First-principles data

- Ca2LaSe4Sr (space group P2/m, no. 10): r2SCAN+rVV10 magnitude of CQ(La) 6.57 MHz, highest ν_NQR(La) 1.40 MHz
- Ce2K3PaS6 (space group C2/m, no. 12): r2SCAN+rVV10 unscreened plasma frequency 0.81 eV, rms band velocity at the Fermi level 1.14 ×10⁵ m/s, bulk resistivity × electron mean free path 103 ×10⁻¹⁶ Ω m², lowest Drude plasma frequency 0.69 eV, highest plasma frequency ωp in any direction 0.90 eV, resistivity–mean free path product along the best axis 82.1 ×10⁻¹⁶ Ω m²
- SrAlPuO6 (space group P-31c): r2SCAN+U Al–O nearest-neighbor distance 1.92 angstrom, Pu–O nearest-neighbor distance 2.00 angstrom, Sr–O nearest-neighbor distance 2.52 angstrom
- Ga3Ir4NiY2 (space group P-4m2, no. 115): r2SCAN meta-GGA modulus of the Ni atomic spin moment with SO coupling 0.57 μ_B, net spin moment with SOC 0.79 μB per formula unit